Q: What does M06 give for Ba2SrAs2 (P-3m1, No. 164) (+0.75% (0001) biaxial strain)?
A: The calculated energy gap is 1.57 eV.

Task: estimate the PBEsol+DMFT result for Mn6Al2GaSi3 (Immm, No. 71).
Answer: calculated energy gap 0.00 eV

Task: estimate the DFT (PBEsol) result for InGa7As8 (R3m) (on the lattice of InGa7P8).
Answer: calculated energy gap 0.68 eV

Q: What does HSEsol give for RhSi2 (Fm-3m, No. 225)?
A: The calculated energy gap is 0.00 eV.

Q: What does WC give for Hf2TiRh3Ni2B (Amm2, No. 38)?
A: The calculated energy gap is 0.00 eV.

Q: What does HSE06 hybrid DFT give for Ta3NbRh4In2 (Amm2) (+1.6% biaxial strain in the (010) plane)?
A: The calculated energy gap is 0.00 eV.

Q: What does HSE06 hybrid DFT give for Pb2Si3Ge5 (R3m)?
A: The calculated energy gap is 0.00 eV.

Q: What does PBE0 give for Cs2Pt (Fm-3m, No. 225)?
A: The calculated energy gap is 2.68 eV.

Task: estimate the TPSSh result for K2SnGeTe4 (Fmm2, No. 42).
Answer: calculated energy gap 0.88 eV

Q: What does HSE06 hybrid DFT give for CuTiSn (P63mc, No. 186)?
A: The calculated energy gap is 0.00 eV.

Q: What does rev-vdW-DF2 give for TaSi (P213, No. 198)?
A: The calculated energy gap is 0.00 eV.

Task: estimate the WC result for HfTi2C2 (R-3m, No. 166).
Answer: calculated energy gap 0.00 eV

Q: What does r2SCAN+SOC give for Nb3Ir2NiZnAl2 (Amm2)?
A: The calculated energy gap is 0.00 eV.

Task: estimate the HSE06 hybrid DFT result for In2Al5As6Bi (R3m, No. 160).
Answer: calculated energy gap 0.00 eV

Q: What does DFT-LDA give for Au4H4SeS3 (Cm, No. 8)?
A: The calculated energy gap is 1.58 eV.

Q: What does BLYP give for AgIn3Sb2Te2 (P-4m2, No. 115)?
A: The calculated energy gap is 0.00 eV.